Computed values

optPBE-vdW gives P(Se) (3-fold site) in Chevrel-phase SrMo6Se8 (1-in-16 replacement) (remark: doubtful: it includes the strain energy of another functional's geometry) a substitutional energy of 0.98 eV.
DD-r2SCANH gives Ba substituting for K in CsKCdPb [Ama2] (25% Ba) (remark: doubtful) a M_tot per cell of 0.250 Bohr magnetons and a largest atomic spin magnetic moment of 0.010 Bohr magnetons.
r2SCAN predicts that the (110) face of tetragonal Ti2FePt intermetallic [P4/mmm] (film 10.1 angstroms in thickness) has a vacuum work function of 4.29 eV.
LDA gives neutral V(S) (next to 3 Hf) in trigonal HfSnS2Te2 [P3m1] (24-site supercell) an electronic density of states near the Fermi level (within about 0.4 eV) of 0.446 states/eV per atom.
r2SCAN gives the (10-10) rhombohedral yttrium scandium nitride YScN2 surface [R-3m] (film 3.8 angstroms in thickness) an average nearest-neighbor distance of 2.140 Å, a slab thickness d between the centres of the outermost atoms of 2.475 Å and a shortest interatomic contact of 2.076 Å.
rVV10 gives neutral Li(i) in rhombohedral Sc2GeSe4 [R3m] (28-site supercell) an electronic density of states near the Fermi level (within about 0.4 eV) of 0.225 states/eV per atom.
PBEsol predicts that hexagonal platinum zinc aluminum silicide Pt2Zn4AlSi [P-6m2] has a min. optical phonon freq. at Γ (imag. as negative) of 46.83 cm-1.
r2SCAN predicts that the (100) orthorhombic molybdenum manganese boride MoMn2B4 surface [Immm] (film 4.5 angstroms in thickness) has a net spin moment of 0.74 μ_B/atom.
HSE06 gives the (0001) face of rhombohedral MnFe4 intermetallic [R-3m] (film 12.1 angstroms in thickness) a net spin moment of 2.91 μ_B/atom.
rVV10 gives Cl substituting for Se (site 3 of 4) in SiSe2 [P21/c] (1 in 32) a substitutional energy of 0.27 eV.
r2SCAN predicts that neutral V(Ca) in tetragonal CaLa2Zn3 intermetallic [P4/mmm] (24-site supercell) has an electronic density of states near the Fermi level (within about 0.4 eV) of 0.788 states/eV per atom.
PBEsol gives the (311) surface of CaF2 [Fm-3m] (6.5 Å film) an E_vac − E_CBM of 1.81 eV.
PET-MAD-S 1.6 (machine-learned potential) predicts that La4PtSeTeS [Imma] has a Hill shear modulus of 29.08 GPa, a Young's modulus E in the Hill approximation of 75.69 GPa, a highest Gamma-point phonon wavenumber of the calculated cell of 194.2 cm-1, a formation energy referenced to the Imma phases of La4PtSeS2 and La4PtSeTe2 of 69.94 meV per atom, a polycrystalline Poisson's ratio ν (Hill average) of 0.301 and a longitudinal wave velocity of the polycrystalline aggregate of 3.811 km s⁻¹.
PBEsol predicts that the (100) surface of Fe2TlS2 [I4/mmm] (5.4 Å film) (remark: doubtful) has an electronic density of states near the Fermi level (within about 0.2 eV) of 0.650 states/eV per atom, a degree of spin polarisation around EF of -44.54 % and a largest atomic spin magnetic moment of 1.635 Bohr magnetons.
PBEsol predicts that Ag substituting for Ir (site 1 of 3) in La2Ir4RhGe3 [C222] (1 in 12) (remark: doubtful: it relaxed to a cell whose proportions differ from the given one's by over 8%) has a substitutional energy of 1.38 eV.
r2SCAN predicts that the (001) tetragonal ytterbium nickel arsenide YbNi4As2 surface [P4_2/mnm] (film 7.4 angstroms in thickness) has an average nearest-neighbor distance of 2.390 Å, a slab thickness d between the centres of the outermost atoms of 5.837 Å and a shortest interatomic contact of 2.275 Å.
HSE06 predicts that In(Ga) (site 1 of 4) in monoclinic Ga6P5Sb [Cm] (1-in-18 replacement) has a computed max. energy gap near EF of 1.156 eV and a computed HOMO-LUMO gap of 1.156 eV.
r2SCAN gives AuCu2Zn [P4/mmm] a cell parameter a of 3.802 Å and a c-axis lattice parameter of 3.747 Å.
r2SCAN gives Sc(Ti) in tetragonal titanium niobium silicide Ti2NbSi2 [P4/mbm] (1-in-12 replacement) an electronic density of states near the Fermi level (within about 0.4 eV) of 0.519 states/eV per atom.
PBEsol predicts that Pt2AuAg3 [P-3m1] has an electronic density of states near the Fermi level (within about 0.4 eV) of 0.372 states/eV per atom, a Hill shear modulus of 57.86 GPa, a Young's modulus E in the Hill approximation of 156.8 GPa, a c11 of 306.4 GPa, a c12 of 135.3 GPa and a c13 of 121.7 GPa.
HSE06 predicts that orthorhombic lanthanum yttrium gold germanide LaYAu2Ge2 [Imm2] (remark: doubtful: it includes the strain energy of another functional's geometry) has a formation energy referenced to the P63/mmc phases of LaAuGe and YAuGe of 13.89 meV per atom.
r2SCAN+rVV10 gives Fe(Cu) in wurtzite-stannite Cu2HgSiSe4 (1-in-8 replacement) a M_tot per cell of 3.074 Bohr magnetons and a largest atomic spin magnetic moment of 2.887 Bohr magnetons.
r2SCAN predicts that F(O) (next to 2 Ti and 1 W) in tetragonal tungsten titanium oxide WTiO4 [I-4m2] (25% F substitution) has a cell parameter a of 3.942 Å, a c-axis lattice parameter of 8.429 Å, a mean dopant–neighbour distance over the 3 closest atoms of 2.066 Å and a volume change per atom of -0.155 %.
HSE06 gives Se substituting for N (5-fold site) in Mg3BN3 [P63/mmc] (1 in 24) a computed max. energy gap near EF of 1.774 eV and a computed HOMO-LUMO gap of 0.000 eV.
r2SCAN predicts that a slab model of the (100) surface of BaRh2GeP (approximately 8 Å thick) has an electronic density of states near the Fermi level (within about 0.2 eV) of 0.492 states/eV per atom.
PBEsol gives Re(W) in orthorhombic hafnium tungsten silicide HfWSi [Pnma] (1-in-8 replacement) an electronic density of states near the Fermi level (within about 0.4 eV) of 0.449 states/eV per atom.
PBEsol predicts that Re(Cu) in L12 Au3Cu (1-in-8 replacement) has an electronic density of states near the Fermi level (within about 0.4 eV) of 0.456 states/eV per atom.
LDA gives In substituting for Zn (site 3 of 3) in Mg3Cd2Zn3O8 [Pm] (1 in 6) (remark: doubtful: it includes the strain energy of another functional's geometry) a substitutional energy of 0.28 eV.
r2SCAN predicts that N(C) in hexagonal YScCS [P6_3mc] (1-in-8 replacement) has a cell parameter a of 3.572 Å, a c-axis lattice parameter of 12.38 Å, a mean dopant–neighbour distance over the 6 closest atoms of 2.432 Å and a volume change per atom of -0.950 %.
HISS predicts that the (001) face of orthorhombic Pd8AuIn2 intermetallic [Immm] (film 18.0 angstroms in thickness) has an electronic density of states near the Fermi level (within about 0.2 eV) of 0.268 states/eV per atom.
PET-OMAD-S (machine-learned potential) gives neutral N(i) in monoclinic Zr4Mo4CN7 [Pm] (32-atom supercell, elemental reference states) an E_f of 0.46 eV.
LDA predicts that Mg2Zn2Al [P4/mbm] has an electronic density of states near the Fermi level (within about 0.2 eV) of 0.388 states/eV per atom.